Simulation summary

hexagonal CuAuAl₂O₄ (No. 187) was studied in r2SCAN shifted to the HSE06 gap with spin–orbit coupling, where its computed offset of the absorption onset above the band gap equals 0.38 eV, its absorption threshold for vertical transitions at α = 10 μm⁻¹ equals 2.53 eV, its α_direct at λ = 589 nm equals 0.00 per μm and its ideal solar cell efficiency for a 0.5 μm thick absorber with direct absorption only equals 10.0 %.